Calculated properties

Compound, Space group, Method, Result
C13H12AgN3S2, No. 2, r2SCAN+rVV10, Ag 4d PDOS per atom integrated over occupied states 9.9; occupied Ag 4d band centre relative to the VBM -2.25 eV; C 2p PDOS per atom integrated over occupied states 2.8; occupied C 2p band centre relative to the VBM -5.44 eV; N 2p PDOS per atom integrated over occupied states 3.6; occupied N 2p band centre relative to the VBM -3.99 eV
AgAsSe3F6, No. 12, r2SCAN+rVV10, Ag 4d PDOS per atom integrated over occupied states 9.9; occupied Ag 4d band centre relative to the VBM -2.64 eV; As 4s PDOS per atom integrated over occupied states 0.6; occupied As 4s band centre relative to the VBM -11.63 eV; As 4p PDOS per atom integrated over occupied states 0.9; occupied As 4p band centre relative to the VBM -7.87 eV
MgPd12Al3, No. 123, DFT (r2SCAN), Pd 4d PDOS per atom integrated over occupied states 9.3; centre of gravity of the occupied Pd 4d states with respect to the Fermi energy -2.76 eV; Al 3p PDOS per atom integrated over occupied states 1.9; centre of gravity of the occupied Al 3p states with respect to the Fermi energy -3.89 eV
Mn3V2O8, I-4, r2SCAN+U, Mn 3d PDOS per atom integrated over occupied states 5.1; occupied Mn 3d band centre relative to the VBM -2.70 eV; V 3d PDOS per atom integrated over occupied states 2.9; occupied V 3d band centre relative to the VBM -4.70 eV; O 2p PDOS per atom integrated over occupied states 5.0; occupied O 2p band centre relative to the VBM -3.95 eV
CeY2UO8, Pmmm, DFT (r2SCAN), U 6d PDOS per atom integrated over occupied states 1.5; occupied U 6d band centre relative to the VBM -3.89 eV; U 5f PDOS per atom integrated over occupied states 2.4; occupied U 5f band centre relative to the VBM -2.11 eV; O 2p PDOS per atom integrated over occupied states 4.7; occupied O 2p band centre relative to the VBM -2.21 eV
Rb2BiWO4(PO4), No. 73, DFT (r2SCAN), Rb 4p PDOS per atom integrated over occupied states 6.0; occupied Rb 4p band centre relative to the VBM -8.69 eV; Bi 6s PDOS per atom integrated over occupied states 1.9; occupied Bi 6s band centre relative to the VBM -7.45 eV; Bi 6p PDOS per atom integrated over occupied states 1.2; occupied Bi 6p band centre relative to the VBM -4.09 eV
C12H16N2O5, P-1, r2SCAN+rVV10, N 2p PDOS per atom integrated over occupied states 3.6; occupied N 2p band centre relative to the VBM -5.94 eV
Sc2AuIn, No. 225, DFT (r2SCAN), Sc 3d PDOS per atom integrated over occupied states 1.8; centre of gravity of the occupied Sc 3d states with respect to the Fermi energy -2.09 eV; Au 5d PDOS per atom integrated over occupied states 9.6; centre of gravity of the occupied Au 5d states with respect to the Fermi energy -5.02 eV; In 5s PDOS per atom integrated over occupied states 1.3; centre of gravity of the occupied In 5s states with respect to the Fermi energy -6.11 eV
Pb2NpO5, No. 71, r2SCAN+U, Pb 6s PDOS per atom integrated over occupied states 1.8; occupied Pb 6s band centre relative to the VBM -5.54 eV; Pb 6p PDOS per atom integrated over occupied states 0.9; occupied Pb 6p band centre relative to the VBM -3.11 eV; Np 6d PDOS per atom integrated over occupied states 1.7; occupied Np 6d band centre relative to the VBM -3.66 eV
Cd4SeS3, R3m, r2SCAN+rVV10, Cd 4d PDOS per atom integrated over occupied states 10; occupied Cd 4d band centre relative to the VBM -7.84 eV; Se 4p PDOS per atom integrated over occupied states 5.2; occupied Se 4p band centre relative to the VBM -1.93 eV; S 3p PDOS per atom integrated over occupied states 5.2; occupied S 3p band centre relative to the VBM -2.33 eV
La3Au2Ga4, C2/m, DFT (r2SCAN), Ga 4s PDOS per atom integrated over occupied states 1.1; centre of gravity of the occupied Ga 4s states with respect to the Fermi energy -6.49 eV; Ga 4p PDOS per atom integrated over occupied states 2.2; centre of gravity of the occupied Ga 4p states with respect to the Fermi energy -2.41 eV
Y3Pd4Sn4, Immm, DFT (r2SCAN), Y 4d PDOS per atom integrated over occupied states 2.0; centre of gravity of the occupied Y 4d states with respect to the Fermi energy -2.22 eV; Pd 4d PDOS per atom integrated over occupied states 9.3; centre of gravity of the occupied Pd 4d states with respect to the Fermi energy -3.20 eV; Sn 5s PDOS per atom integrated over occupied states 1.3; centre of gravity of the occupied Sn 5s states with respect to the Fermi energy -7.78 eV
Sc5TiC4, C2/m, DFT (r2SCAN), Sc 3d PDOS per atom integrated over occupied states 1.7; Ti 3d PDOS per atom integrated over occupied states 2.6; C 2p PDOS per atom integrated over occupied states 3.5; centre of gravity of the occupied C 2p states with respect to the Fermi energy -2.14 eV
C14H14N6O, No. 9, r2SCAN+rVV10, N 2p PDOS per atom integrated over occupied states 3.2; occupied N 2p band centre relative to the VBM -4.13 eV
β-MgPd3, -, DFT (r2SCAN), Pd 4d PDOS per atom integrated over occupied states 9.5; centre of gravity of the occupied Pd 4d states with respect to the Fermi energy -2.58 eV
CaPdTeO6, P-31c, DFT (r2SCAN), Pd 4d PDOS per atom integrated over occupied states 7.8; occupied Pd 4d band centre relative to the VBM -3.50 eV; Te 5s PDOS per atom integrated over occupied states 0.7; occupied Te 5s band centre relative to the VBM -9.42 eV; Te 5p PDOS per atom integrated over occupied states 1.2; occupied Te 5p band centre relative to the VBM -5.42 eV
nepheline (KNa3Al4Si4O16), -, DFT (r2SCAN), K 3p PDOS per atom integrated over occupied states 6.0; occupied K 3p band centre relative to the VBM -11.44 eV; Al 3p PDOS per atom integrated over occupied states 0.7; occupied Al 3p band centre relative to the VBM -3.40 eV; Si 3p PDOS per atom integrated over occupied states 0.9; occupied Si 3p band centre relative to the VBM -3.85 eV
Ca4Pt3Au, Pmm2, DFT (r2SCAN), Pt 5d PDOS per atom integrated over occupied states 9.5; centre of gravity of the occupied Pt 5d states with respect to the Fermi energy -2.57 eV; Au 5d PDOS per atom integrated over occupied states 9.8; centre of gravity of the occupied Au 5d states with respect to the Fermi energy -4.98 eV
Ba2ScO3F, No. 107, DFT (r2SCAN), Ba 5p PDOS per atom integrated over occupied states 5.9; occupied Ba 5p band centre relative to the VBM -10.87 eV; Sc 3d PDOS per atom integrated over occupied states 1.3; occupied Sc 3d band centre relative to the VBM -1.85 eV; O 2p PDOS per atom integrated over occupied states 5.2; occupied O 2p band centre relative to the VBM -1.24 eV
PbCd2Ni6Te3O18, No. 176, r2SCAN+U, Pb 6s PDOS per atom integrated over occupied states 1.9; occupied Pb 6s band centre relative to the VBM -5.93 eV; Pb 6p PDOS per atom integrated over occupied states 0.8; occupied Pb 6p band centre relative to the VBM -3.37 eV; Cd 4d PDOS per atom integrated over occupied states 9.9; occupied Cd 4d band centre relative to the VBM -6.61 eV
BaPtAl, No. 62, DFT (r2SCAN), Ba 5p PDOS per atom integrated over occupied states 6.0; centre of gravity of the occupied Ba 5p states with respect to the Fermi energy -13.75 eV; Pt 5d PDOS per atom integrated over occupied states 9.3; centre of gravity of the occupied Pt 5d states with respect to the Fermi energy -3.41 eV; Al 3p PDOS per atom integrated over occupied states 2.2; centre of gravity of the occupied Al 3p states with respect to the Fermi energy -3.09 eV
K2PuZrS4, No. 10, DFT (r2SCAN), K 3p PDOS per atom integrated over occupied states 6.0; centre of gravity of the occupied K 3p states with respect to the Fermi energy -15.36 eV; Pu 6d PDOS per atom integrated over occupied states 2.0; Pu 5f PDOS per atom integrated over occupied states 5.5; centre of gravity of the occupied Pu 5f states with respect to the Fermi energy -0.98 eV; Zr 4d PDOS per atom integrated over occupied states 2.6
YCrW2O8, No. 13, r2SCAN+U, O 2p PDOS per atom integrated over occupied states 4.9; occupied O 2p band centre relative to the VBM -4.80 eV
EuAlH5, No. 19, DFT (r2SCAN), Eu 5d PDOS per atom integrated over occupied states 1.4; occupied Eu 5d band centre relative to the VBM -5.33 eV; Eu 4f PDOS per atom integrated over occupied states 6.9; occupied Eu 4f band centre relative to the VBM -0.26 eV; Al 3p PDOS per atom integrated over occupied states 1.7; occupied Al 3p band centre relative to the VBM -5.94 eV
Y2Pd3PtIn2, No. 156, DFT (r2SCAN), Y 4d PDOS per atom integrated over occupied states 1.9; centre of gravity of the occupied Y 4d states with respect to the Fermi energy -2.57 eV; Pd 4d PDOS per atom integrated over occupied states 9.3; centre of gravity of the occupied Pd 4d states with respect to the Fermi energy -3.16 eV; Pt 5d PDOS per atom integrated over occupied states 9.0; centre of gravity of the occupied Pt 5d states with respect to the Fermi energy -3.30 eV
EuTh4As5, No. 12, r2SCAN+rVV10, As 4s PDOS per atom integrated over occupied states 1.4; centre of gravity of the occupied As 4s states with respect to the Fermi energy -10.89 eV; As 4p PDOS per atom integrated over occupied states 3.7; centre of gravity of the occupied As 4p states with respect to the Fermi energy -3.00 eV
Sc4IrGe8, No. 25, DFT (r2SCAN), Sc 3d PDOS per atom integrated over occupied states 1.9; centre of gravity of the occupied Sc 3d states with respect to the Fermi energy -2.06 eV; Ir 5d PDOS per atom integrated over occupied states 8.1; centre of gravity of the occupied Ir 5d states with respect to the Fermi energy -3.39 eV; Ge 4s PDOS per atom integrated over occupied states 1.4; centre of gravity of the occupied Ge 4s states with respect to the Fermi energy -8.64 eV
PbAm3I8, P3m1, r2SCAN+rVV10, I 5p PDOS per atom integrated over occupied states 5.2; occupied I 5p band centre relative to the VBM -3.84 eV
RbH5, No. 12, DFT (r2SCAN), Rb 4p PDOS per atom integrated over occupied states 6.0; occupied Rb 4p band centre relative to the VBM -11.61 eV; H 1s PDOS per atom integrated over occupied states 1.1; occupied H 1s band centre relative to the VBM -5.51 eV
Y2Ni4CuGa3, No. 115, DFT (r2SCAN), Ga 4s PDOS per atom integrated over occupied states 1.3; centre of gravity of the occupied Ga 4s states with respect to the Fermi energy -6.98 eV; Ga 4p PDOS per atom integrated over occupied states 2.5; centre of gravity of the occupied Ga 4p states with respect to the Fermi energy -3.01 eV
TaCrMn, Imma, DFT (r2SCAN), Ta 5d PDOS per atom integrated over occupied states 4.0; centre of gravity of the occupied Ta 5d states with respect to the Fermi energy -2.45 eV; Cr 3d PDOS per atom integrated over occupied states 5.2; centre of gravity of the occupied Cr 3d states with respect to the Fermi energy -2.23 eV; Mn 3d PDOS per atom integrated over occupied states 5.8; centre of gravity of the occupied Mn 3d states with respect to the Fermi energy -2.49 eV
Ag4Au4In, No. 139, DFT (r2SCAN), Ag 4d PDOS per atom integrated over occupied states 9.9; centre of gravity of the occupied Ag 4d states with respect to the Fermi energy -4.74 eV; Au 5d PDOS per atom integrated over occupied states 9.7; centre of gravity of the occupied Au 5d states with respect to the Fermi energy -4.51 eV; In 5s PDOS per atom integrated over occupied states 1.4; centre of gravity of the occupied In 5s states with respect to the Fermi energy -5.98 eV